First-principles data

## ferroelectric Bi2O9SrTa2, point defect C_O, on the 8b site with 1 Ta neighbours at a mean 1.89 Å
r2SCAN with HSE06 band edges results
remark: a lower state may be missing
highest stable charge: 6 e
lowest stable charge: -2 e

## single Zn atom adsorbed at the B step edge (triangular microfacet) of Ti(0001)
transition-state theory on r2SCAN+rVV10 with PBEsol's prefactor results
remark: this method missed its lab check on barriers; the program warned about an electronic state; the prefactor is assumed, and may be tenfold off
rate per path of descending the step by exchange (25 °C): 7.6e+07 s⁻¹
rate per path of descending the step by exchange (100 °C): 6.2e+08 s⁻¹
rate per path of descending the step by exchange (250 °C): 6.9e+09 s⁻¹
rate per path of descending the step by exchange (400 °C): 2.6e+10 s⁻¹

## diamond (C), point defect Se_C, charge +1, spin 1/2, about Cs symmetry, nucleus: Se with 4 C at 1.79 to 1.84 Å, part of the defect and with the most spin
DD-PBE0 on HSE06 geometries results
net spin on the atom (in its Voronoi cell): 0.252 electrons

## amorphous SiO2 with 4.1 OH per nm², Si atom (in a molecule with no bond to the surface; bonded to O and 3 C) of intact adsorbed SiMe3(OH), coverage 0.69 per nm²
r2SCAN on r2SCAN+rVV10 geometries results
remark: one small patch, and a learned potential made the glass; the surface is metastable, as it has a lower form
Bader charge of Si (ground state): 2.90 e
Bader charge of Si (with the core hole, counting its charge): 2.14 e
adsorbate's gain of Bader electrons with the core hole (which overstates the charge transfer): 0.07

## α-AlF3(11-20) slab, ligand transfer F* + Sn(acac)2 → acac* + SnF(acac), which hands acac to a top Al atom (originally bonded to 5 F), 1.39 nm² cell
rev-vdW-DF2//r2SCAN+rVV10 results
remark: not checked against measurements
energy of the most strongly bound state found (relative to the separated reactants): -3.54 eV
reaction energy (from the most strongly bound state found to the separated products): 1.97 eV

## Ru(C6H6)(tmm) adsorbed on Ru(0001) precovered with 3.1 tmm per nm², 1.59 nm² cell, tmm: trimethylenemethane
optB88-vdW//rev-vdW-DF2 results
remark: the same calculation in rev-vdW-DF2 missed its lab check on clean surfaces; it binds differently on the clean surface
change in adsorption energy from the clean surface (positive if weaker): 0.92 eV

## amorphous InGaO_x (In/Ga = 1/2), 108 O atoms, defect-free, quenched sample 7
r2SCAN with semicore states results
remark: such values missed their lab check; a learned potential made the glass
mean size of the quadrupole coupling C_Q of ¹⁷O (over all): 4.54 MHz
mean size of the quadrupole coupling C_Q of ¹⁷O (over the 82 bonded to 3 metals): 5.00 MHz
mean size of the quadrupole coupling C_Q of ¹⁷O (over the 24 bonded to 4 metals): 2.86 MHz

## Al(CH3)3(ads) on Al-precovered Rh(111) with an Al areal density of 11.9 × 10^14 cm⁻², 1.01 nm² cell
RPBE//rev-vdW-DF2 results
remark: the same calculation in rev-vdW-DF2 missed its lab check on clean surfaces; an adsorbed state may be short-lived; the search may have missed a lower arrangement of the layer; it binds differently on the clean surface
change in adsorption energy from the clean surface (positive if weaker): 1.00 eV

## antipolar orthorhombic (Pbca) ZrO2 with Ga on 12.5% of the cation sites and compensating vacancies on 3.12% of the O sites, clamped to the polar phase's (001) plane at +2% biaxial strain, in its own lowest orientation, one quasi-random Zr28Ga4O62 cell
r2SCAN+rVV10 results
effective coordination number of Ga: 5.4
mean bond length of Ga: 2.023 Å
effective coordination number of Zr: 6.5
mean bond length of Zr: 2.152 Å
effective coordination number of O: 3.3
mean bond length of O: 2.134 Å

## zinc-blende InP, H_i–Si_In pair, in its lowest form at each charge
DD-r2SCAN results
lowest principal value of the elastic dipole (positive if it expands the crystal) (charge 0): -6.1 eV
middle principal value of the elastic dipole (positive if it expands the crystal) (charge 0): -6.1 eV
highest principal value of the elastic dipole (positive if it expands the crystal) (charge 0): -5.2 eV

## cyclo-CCCCHCHCH adsorption structure on Ti5Si3(0001) with Si/Ti surface termination
RPBE//rev-vdW-DF2 results
remark: the same calculation in rev-vdW-DF2 missed its lab check; the program warned about an electronic state
formation energy (against CH4(g) and H2(g)): 7.51 eV

## cleavage of the Sc–O bond by H2O2 (O–O bond retained) in water for the ScF2(H2O)-OSc(OH)2(H2O) cluster model of Sc2O3, 3 further explicit waters, etchant at 1 mol/L, a path on which the metal first binds the new group
r2SCAN-D4/SMD//B3LYP-D4 results
remark: this method missed its lab check; includes the metal's uptake of water; the metal may hold too few waters; forms with a further bridge, which can be much lower, were left out
Gibbs energy of the product complex relative to the separated reactants (25 °C): -78.6 kJ/mol

## Hf monomer at an A step, the kind with square microfacets, on Hf(0001)
DFT (PBEsol) results
energy at the step's foot relative to the terrace: -1.144 eV

## Al3Ni2 [P-3m1], Mg diffusing by the vacancy mechanism, on Al's site, paired with a vacancy of Al
r2SCAN meta-GGA results
remark: in the lowest pair an atom of Ni has filled the Al vacancy and left its own site empty
Bader charge of Mg (in the lowest state): 1.54 e
magnetic moment of Mg (in the lowest state): 0 μB
relaxation volume (in the lowest state): -3.0 Å³
shortest Mg-Ni distance (in the lowest state): 2.54 Å
shortest Mg-Al distance (in the lowest state): 2.89 Å

## N-on-O substitution close to the Al2O3/Al0.25Ga0.75N(0001) heterointerface, 4.5 Å into the amorphous Al2O3 from interface 2, the N face, (000-1), of Al0.25Ga0.75N against Al2O3, at a site bonded to 3 Al
r2SCAN meta-GGA results
remark: one site in one model; shallow levels aren't counted
stable charge with the Fermi level at the VBM of Al0.25Ga0.75N: 1 e
stable charge with the Fermi level at the CBM of Al0.25Ga0.75N: -1 e

## the reactant complex of the gas-phase protolysis AlH(CH3)2 + CH3CH(CH3)OH → AlH(CH3CH(CH3)O)(CH3) + CH4, singlet
PW6B95-D3(BJ)//ωB97X-D3(BJ) results
remark: not checked against measurements
enthalpy at 298 K relative to the separated reactants: -87.6 kJ/mol

## amorphous InZnO_x (In/Zn = 5/1), O atom (bonded to 3 In and 1 Zn at 2.11 to 2.20 Å), defect-free, quenched sample 4
LAK on r2SCAN geometries results
remark: such values missed their lab check; a learned potential made the glass
quadrupole coupling C_Q of ¹⁷O: 2.01 MHz

## zircon-type O4SiZr, H_i–V_O pair, charge -3, C1 symmetry
r2SCAN meta-GGA results
bond length H-Si (at the defect): 1.769 Å
net spin moment: 0 μB

## Cu [Fm-3m], free-standing 1.07 nm thick (100) film, 6 atomic layers, with 7.8 H atoms/nm² adsorbed in an ordered layer on the top face, 300 K, current along [011], by projection on atomic spheres
r2SCAN meta-GGA results
share of the ballistic conductance (on the adsorbed H): 0.8 %

## amorphous In-Ga-Zn oxide (In:Ga:Zn = 3:2:1), O atom (bonded to 2 In and 1 Ga; 3.95 Å from the defect) at an O vacancy holding two H (charge +2; as one H on metal and a hydroxyl; the missing O was bonded to 2 In and 2 Ga; nearest metals Ga at 1.7 Å, In at 2.3 Å, In at 2.4 Å, Ga at 2.6 Å and In at 3.5 Å)
HSE06 on r2SCAN geometries results
remark: such values missed their lab check; a learned potential made the glass; the sign means little, as η is near 1
quadrupole coupling C_Q of ¹⁷O: -5.84 MHz

## intermediate on the aqueous Br2 oxidation pathway for the Ga-P bond of the GaCl2(H2O)-PH2 cluster representing GaP, 3 further explicit waters, etchant at 1 mol/L, multistep oxidation; at this point: with the bond whole and no new group other than water on the metal after the oxidant has split
ωB97M-V/SMD//B3LYP-D4 results
Ga-P Wiberg bond order (bond to the leaving group): 0.50

## 4H-CSi, Si_C–Mg_Si pair, 4H polytype, charge -1, C3v symmetry, local vibrational mode: the 2nd highest of 4, mostly of atoms other than the defect's Mg, 2-fold degenerate, in a phonon gap
r2SCAN meta-GGA results
share of the mode's kinetic energy (on a Si 2.62 Å from the defect's Mg, the lower in share of 2 such): 0.04
share of the mode's kinetic energy (on the defect's Mg): 0.03

## β-Si3N4(0001) with a mixed termination of 6.0 NH2 nm⁻² and 6.0 NH nm⁻², etch step (*N)2(*NH)Zr(NH2) + HF(g) + H2O(g) → (*N)2(*NH)ZrF + H2O(g) + NH3(g) (HF replacing NH2, with H2O as the proton's relay; Zr in place of the reacting Si atom; the site also has a dative bond to *NH), 1.50 nm² cell
r2SCAN+rVV10 results
remark: this method missed its lab check on barriers; a barrierless path may exist; a higher saddle may lie on the way; the saddle covers only a later part of the step; the saddle covers only part of the step; the saddle may be that of another motion
reverse barrier (from the adsorbed products): 0.14 eV

## Cu2O [Pn-3m], N on O's site next to a vacancy of O, charge 0, Cs but nearly C2v symmetry, local vibrational mode: the 2nd highest of 3
r2SCAN meta-GGA results
share of the mode's kinetic energy (on the defect's N): 0.77
share of the mode's kinetic energy (on a Cu 1.81 Å from the defect's N, the higher in share of 2 such): 0.06
share of the mode's kinetic energy (on a Cu 1.80 Å from the defect's N, the higher in share of 2 such): 0.05
share of the mode's kinetic energy (on a Cu 1.80 Å from the defect's N, the lower in share of 2 such): 0.04
share of the mode's kinetic energy (on a Cu 1.81 Å from the defect's N, the lower in share of 2 such): 0.03
angle of the motion from a ⟨100⟩ direction (for the defect's N): 9 degrees

## O_i point defect near the interface of a-HfO2 on a-InGa3Zn2O8, 2.5 Å into the amorphous HfO2 from interface 1, bonded to 2 Hf + 1 O at charge +2, bonded to 3 Hf + 1 Zn at charge -2
HSE06 hybrid DFT results
remark: one site in one model; the defect moves or rebonds away from this site
net spin moment (charge state -1): 1 μB
length of the O atom's shortest bond, to Zn (charge state -1): 1.943 Å
intrinsic atomic orbital (IAO) charge of the O atom (charge state -1): -0.92 e
largest Hirshfeld spin of one atom, on O (charge state -1): 0.48 μB

## single manganese atom on the (100) face of iridium
DFT (PBEsol) results
remark: the same calculation in r2SCAN+rVV10 missed its lab check on barriers
hopping diffusion barrier in the easiest direction: 0.838 eV

## reaction of the HF2⁻ anion with Ge(OH)3–OGe(OH)3 (model compound for GeO2) that cleaves the Ge–O linkage in water, no further explicit waters, etchant at 1 mol/L, associative path
ωB97M-V/SMD//B3LYP-D4 results
remark: this method missed its lab check; the vibrations don't confirm a saddle; with so few waters the barrier may be far off
Gibbs energy barrier at 25 °C (largest rise from the reactants or any minimum reached first): 32.9 kJ/mol
log10 of the Eyring rate per bond in s⁻¹ (25 °C, 1 mol/L of etchant): 7.0

## the reaction Cu(dmap)2* → Cu(CH3N(CH3)CH2C(CH3)O)(dmap)* + H* on Al-terminated θ-CuAl2(001) precovered with 5.5 C2H5 per nm², 1.83 nm² cell, dmap: 1-dimethylamino-2-propoxide
harmonic transition-state theory on rev-vdW-DF2 results
remark: this method missed its lab check on clean surfaces' barriers; the surface itself rearranges; the layer rearranges into a higher form than its reference, and a lower one may exist; may be too fast, as any rise to the separated fragments isn't counted
log10 of the reaction probability per collision from the gas (300 °C, if the layer doesn't block it): -17.3

## a-TiSi2O6, one H2O molecule, at one cell's bottleneck, in a ring of 4 Ti, 5 Si and 9 O atoms, centred 1.92 Å from the nearest atom of the undisturbed glass, closest contact H to O 2.21 Å
transition-state theory on r2SCAN+rVV10 results
remark: not checked against measurements; a learned potential made the glass; may hold only below about 10^-4 Pa; a lower path may be missing; uncertain by an order of magnitude or more; a real film may be far more permeable
log10 of the permeability in mol/(m s Pa) (that cell's, dilute gas, 25 °C): -15.4

## ordered Hf0.5Zr0.5O2 [Pc], H_i–Y_Hf pair, polar orthorhombic phase, Hf and Zr in alternate (001) planes, charge -2
r2SCAN meta-GGA results
remark: such values missed their lab check, which had only other elements
initial-state Zr 3d binding-energy shift from the perfect crystal (one atom 2.6 Å from the defect's centre): -0.53 eV

## Si0.5Ge0.5(100)-(2×1) with one H on each dimer atom, then O added at 0.8 per nm², recoil ejection of SiO from the surface, kick along the outward normal to the group SiO as a whole with ligands that it shared with its neighbours, which has 3 Si-Ge and 1 O-Si bonds to the surface and whose Si lies 2.83 Å below the highest atom, 1.22 nm² cell at 0 K, one trajectory after a recoil of 10.31 eV
r2SCAN molecular dynamics results
gain in potential energy (at 8.09 fs): 1.38 eV
gain in potential energy (at 16.82 fs): 3.40 eV
gain in potential energy (at 27.3 fs): 4.96 eV
gain in potential energy (at 40.8 fs): 5.83 eV
gain in potential energy (at 54.3 fs): 6.53 eV
gain in potential energy (at 70.8 fs): 7.03 eV

## isolated Nb atom on a single MoSe2 layer
r2SCAN+rVV10 results
distance to the nearest Se atom (at its lowest site): 2.50 Å
height above the clean surface's outermost atom (at its lowest site): 1.51 Å
Bader charge (at its lowest site): 0.92 e
magnitude of its Hirshfeld spin moment (at its lowest site): 2.81 μB